First-principles data

## Ba3Al2SnSi (space group Imm2)
r²SCAN results
number of electrons in occupied 5p states per Ba atom: 6.0
centre of gravity of the occupied Ba 5p states with respect to the Fermi energy: -14.03 eV
number of electrons in occupied 3p states per Al atom: 2.6
centre of gravity of the occupied Al 3p states with respect to the Fermi energy: -2.40 eV
number of electrons in occupied 5s states per Sn atom: 1.5
centre of gravity of the occupied Sn 5s states with respect to the Fermi energy: -7.20 eV

## SrRhF5 (space group C2/c)
r²SCAN results
number of electrons in occupied 4d states per Rh atom: 7.0
band center ε_4d − E_VBM of occupied Rh states: -2.04 eV
number of electrons in occupied 2p states per F atom: 5.6
band center ε_2p − E_VBM of occupied F states: -4.29 eV

## BaPb3Te4 (space group Cmmm)
r2SCAN+rVV10 results
number of electrons in occupied 5p states per Ba atom: 6.0
band center ε_5p − E_VBM of occupied Ba states: -12.80 eV
number of electrons in occupied 6s states per Pb atom: 2.0
band center ε_6s − E_VBM of occupied Pb states: -7.25 eV
number of electrons in occupied 6p states per Pb atom: 1.8
number of electrons in occupied 5s states per Te atom: 1.8

## Ca2Pd8As (space group Amm2)
r²SCAN results
number of electrons in occupied 4d states per Pd atom: 9.4
centre of gravity of the occupied Pd 4d states with respect to the Fermi energy: -2.67 eV
number of electrons in occupied 4s states per As atom: 1.6
centre of gravity of the occupied As 4s states with respect to the Fermi energy: -12.14 eV
number of electrons in occupied 4p states per As atom: 3.6
centre of gravity of the occupied As 4p states with respect to the Fermi energy: -4.39 eV

## ZrCo3B2 (space group P6/mmm)
r²SCAN results
number of electrons in occupied 4d states per Zr atom: 3.0
centre of gravity of the occupied Zr 4d states with respect to the Fermi energy: -3.02 eV
number of electrons in occupied 3d states per Co atom: 7.8
centre of gravity of the occupied Co 3d states with respect to the Fermi energy: -2.32 eV
number of electrons in occupied 2p states per B atom: 2.6
centre of gravity of the occupied B 2p states with respect to the Fermi energy: -4.32 eV

## Ca2IrCu (space group Amm2)
r²SCAN results
number of electrons in occupied 5d states per Ir atom: 8.8
centre of gravity of the occupied Ir 5d states with respect to the Fermi energy: -1.72 eV
number of electrons in occupied 3d states per Cu atom: 9.8
centre of gravity of the occupied Cu 3d states with respect to the Fermi energy: -2.93 eV

## Sr2Ca6Pd (space group Fm-3m)
r²SCAN results
number of electrons in occupied 4d states per Pd atom: 9.7
centre of gravity of the occupied Pd 4d states with respect to the Fermi energy: -3.30 eV

## TiTeSe4 (space group P2/m)
r2SCAN+rVV10 results
number of electrons in occupied 3d states per Ti atom: 2.6
band center ε_3d − E_VBM of occupied Ti states: -2.84 eV
number of electrons in occupied 5s states per Te atom: 1.9
band center ε_5s − E_VBM of occupied Te states: -12.07 eV
number of electrons in occupied 5p states per Te atom: 3.2
number of electrons in occupied 4p states per Se atom: 4.5

## Hf2TiFe3 (space group P4/mmm)
r²SCAN results
number of electrons in occupied 5d states per Hf atom: 3.2
centre of gravity of the occupied Hf 5d states with respect to the Fermi energy: -2.56 eV
number of electrons in occupied 3d states per Ti atom: 2.9
centre of gravity of the occupied Ti 3d states with respect to the Fermi energy: -2.07 eV
number of electrons in occupied 3d states per Fe atom: 7.0
centre of gravity of the occupied Fe 3d states with respect to the Fermi energy: -1.75 eV

## Ni12IrZn3 (space group P4/mmm)
r²SCAN results
number of electrons in occupied 3d states per Ni atom: 8.9
centre of gravity of the occupied Ni 3d states with respect to the Fermi energy: -2.02 eV
number of electrons in occupied 5d states per Ir atom: 8.1
centre of gravity of the occupied Ir 5d states with respect to the Fermi energy: -3.70 eV
number of electrons in occupied 3d states per Zn atom: 10
centre of gravity of the occupied Zn 3d states with respect to the Fermi energy: -7.32 eV

## K2ZrWN4 (space group I-4)
r²SCAN results
number of electrons in occupied 2p states per N atom: 4.2
band center ε_2p − E_VBM of occupied N states: -1.97 eV

## CrCl2 (chromous chloride) (space group P2_1/c)
r2SCAN+U results
number of electrons in occupied 3d states per Cr atom: 4.6
band center ε_3d − E_VBM of occupied Cr states: -1.66 eV
number of electrons in occupied 3p states per Cl atom: 5.5
band center ε_3p − E_VBM of occupied Cl states: -3.67 eV

## Ca8CdTl2 (space group C2/m)
r²SCAN results
number of electrons in occupied 4d states per Cd atom: 10
centre of gravity of the occupied Cd 4d states with respect to the Fermi energy: -8.70 eV
number of electrons in occupied 6s states per Tl atom: 1.7
centre of gravity of the occupied Tl 6s states with respect to the Fermi energy: -6.60 eV
number of electrons in occupied 6p states per Tl atom: 4.0
centre of gravity of the occupied Tl 6p states with respect to the Fermi energy: -1.14 eV

## MoRh2Al8 (space group Immm)
r²SCAN results
number of electrons in occupied 4d states per Mo atom: 5.8
centre of gravity of the occupied Mo 4d states with respect to the Fermi energy: -2.63 eV
number of electrons in occupied 4d states per Rh atom: 8.5
centre of gravity of the occupied Rh 4d states with respect to the Fermi energy: -3.62 eV
number of electrons in occupied 3p states per Al atom: 2.1
centre of gravity of the occupied Al 3p states with respect to the Fermi energy: -4.40 eV

## Y5Al2Bi (space group I4/mcm)
r²SCAN results
number of electrons in occupied 4d states per Y atom: 2.0
centre of gravity of the occupied Y 4d states with respect to the Fermi energy: -1.62 eV
number of electrons in occupied 3p states per Al atom: 2.4
centre of gravity of the occupied Al 3p states with respect to the Fermi energy: -1.64 eV
number of electrons in occupied 6s states per Bi atom: 1.6
centre of gravity of the occupied Bi 6s states with respect to the Fermi energy: -11.49 eV

## SrPtGeO5 (space group C2/c)
r²SCAN results
number of electrons in occupied 5d states per Pt atom: 7.6
band center ε_5d − E_VBM of occupied Pt states: -4.45 eV
number of electrons in occupied 4s states per Ge atom: 0.6
band center ε_4s − E_VBM of occupied Ge states: -9.23 eV
number of electrons in occupied 4p states per Ge atom: 1.0
band center ε_4p − E_VBM of occupied Ge states: -6.10 eV

## C9H9ClN2O2 (space group P-1)
r2SCAN+rVV10 results
number of electrons in occupied 2p states per C atom: 2.6
band center ε_2p − E_VBM of occupied C states: -5.61 eV
number of electrons in occupied 1s states per H atom: 0.7
band center ε_1s − E_VBM of occupied H states: -5.59 eV
number of electrons in occupied 2p states per O atom: 4.6
band center ε_2p − E_VBM of occupied O states: -3.53 eV

## Li2ScAsSe4 (space group P2/m)
r²SCAN results
number of electrons in occupied 3d states per Sc atom: 1.6
number of electrons in occupied 4s states per As atom: 1.9
band center ε_4s − E_VBM of occupied As states: -10.07 eV
number of electrons in occupied 4p states per As atom: 2.6
number of electrons in occupied 4p states per Se atom: 4.8
band center ε_4p − E_VBM of occupied Se states: -2.47 eV

## Rb2SnSb (space group Pbcm)
r2SCAN+rVV10 results
number of electrons in occupied 5s states per Sb atom: 1.7
centre of gravity of the occupied Sb 5s states with respect to the Fermi energy: -9.25 eV
number of electrons in occupied 5p states per Sb atom: 4.1
centre of gravity of the occupied Sb 5p states with respect to the Fermi energy: -2.33 eV

## In3SnI5 (space group C2/c)
r2SCAN+rVV10 results
number of electrons in occupied 5s states per In atom: 1.9
band center ε_5s − E_VBM of occupied In states: -2.93 eV
number of electrons in occupied 5p states per In atom: 1.1
number of electrons in occupied 5s states per Sn atom: 2.0
band center ε_5s − E_VBM of occupied Sn states: -5.64 eV
number of electrons in occupied 5p states per Sn atom: 1.7

## RhIrPt (space group P4/nmm)
r²SCAN results
number of electrons in occupied 4d states per Rh atom: 8.2
centre of gravity of the occupied Rh 4d states with respect to the Fermi energy: -3.11 eV
number of electrons in occupied 5d states per Ir atom: 7.8
centre of gravity of the occupied Ir 5d states with respect to the Fermi energy: -3.95 eV
number of electrons in occupied 5d states per Pt atom: 8.9
centre of gravity of the occupied Pt 5d states with respect to the Fermi energy: -3.58 eV

## C12H12Br4N2O4 (space group C2/c)
r2SCAN+rVV10 results
number of electrons in occupied 2p states per N atom: 3.4
band center ε_2p − E_VBM of occupied N states: -4.83 eV
number of electrons in occupied 4p states per Br atom: 5.0
band center ε_4p − E_VBM of occupied Br states: -2.29 eV

## K3Ag3Bi2 (space group R-3m)
r2SCAN+rVV10 results
number of electrons in occupied 3p states per K atom: 6.0
band center ε_3p − E_VBM of occupied K states: -14.45 eV
number of electrons in occupied 4d states per Ag atom: 9.9
band center ε_4d − E_VBM of occupied Ag states: -3.99 eV
number of electrons in occupied 6s states per Bi atom: 1.8
band center ε_6s − E_VBM of occupied Bi states: -10.07 eV

## Ba2LaAuO6 (space group Fm-3m)
r²SCAN results
number of electrons in occupied 5d states per Au atom: 8.1
band center ε_5d − E_VBM of occupied Au states: -4.98 eV
number of electrons in occupied 2p states per O atom: 5.0
band center ε_2p − E_VBM of occupied O states: -1.49 eV

## Lu3Mg2MnS8 (space group R-3m)
r²SCAN results
number of electrons in occupied 5d states per Lu atom: 1.9
number of electrons in occupied 4f states per Lu atom: 14
centre of gravity of the occupied Lu 4f states with respect to the Fermi energy: -4.13 eV
number of electrons in occupied 3d states per Mn atom: 5.2
centre of gravity of the occupied Mn 3d states with respect to the Fermi energy: -3.37 eV
number of electrons in occupied 3p states per S atom: 4.9

## BaCl2·2H2O (space group P2_1/c)
r²SCAN results
number of electrons in occupied 5p states per Ba atom: 6.0
band center ε_5p − E_VBM of occupied Ba states: -10.09 eV
number of electrons in occupied 2p states per O atom: 5.1
band center ε_2p − E_VBM of occupied O states: -3.76 eV
number of electrons in occupied 1s states per H atom: 0.4
band center ε_1s − E_VBM of occupied H states: -6.49 eV

## LaY4Al (space group P4/mmm)
r²SCAN results
number of electrons in occupied 3p states per Al atom: 2.3
centre of gravity of the occupied Al 3p states with respect to the Fermi energy: -1.86 eV

## LaRhGa4 (space group Cmcm)
r²SCAN results
number of electrons in occupied 5d states per La atom: 2.3
centre of gravity of the occupied La 5d states with respect to the Fermi energy: -2.57 eV
number of electrons in occupied 4f states per La atom: 0.2
centre of gravity of the occupied La 4f states with respect to the Fermi energy: -1.61 eV
number of electrons in occupied 4d states per Rh atom: 8.4
centre of gravity of the occupied Rh 4d states with respect to the Fermi energy: -2.77 eV

## BiPaSe4 (space group P2/m)
r2SCAN+rVV10 results
number of electrons in occupied 6s states per Bi atom: 2.0
band center ε_6s − E_VBM of occupied Bi states: -9.70 eV
number of electrons in occupied 6p states per Bi atom: 2.2
number of electrons in occupied 6d states per Pa atom: 2.7
number of electrons in occupied 5f states per Pa atom: 1.6
band center ε_5f − E_VBM of occupied Pa states: -0.95 eV

## Sc2CuGe2 (space group C2/m)
r²SCAN results
number of electrons in occupied 3d states per Sc atom: 1.9
centre of gravity of the occupied Sc 3d states with respect to the Fermi energy: -1.96 eV
number of electrons in occupied 3d states per Cu atom: 9.7
centre of gravity of the occupied Cu 3d states with respect to the Fermi energy: -3.84 eV
number of electrons in occupied 4s states per Ge atom: 1.4
centre of gravity of the occupied Ge 4s states with respect to the Fermi energy: -9.22 eV

## Ce2AgO2S2 (space group P-3m1)
r²SCAN results
number of electrons in occupied 2p states per O atom: 4.7
centre of gravity of the occupied O 2p states with respect to the Fermi energy: -4.20 eV
number of electrons in occupied 3p states per S atom: 4.7
centre of gravity of the occupied S 3p states with respect to the Fermi energy: -2.61 eV

## FrInTe (space group Cmcm)
r2SCAN+rVV10 results
number of electrons in occupied 5s states per In atom: 1.3
centre of gravity of the occupied In 5s states with respect to the Fermi energy: -5.40 eV
number of electrons in occupied 5p states per In atom: 1.8
number of electrons in occupied 5s states per Te atom: 1.8
centre of gravity of the occupied Te 5s states with respect to the Fermi energy: -11.24 eV
number of electrons in occupied 5p states per Te atom: 4.8